Computed values

crystal & space group & theory & atomic volume [Å³ per atom] \\
\hline
In2AlGaTe4 & I-42m & GGA-PBEsol & 28.7 \\
InAl3P2Sb2 & Cmm2 & GGA-PBEsol & 25.7 \\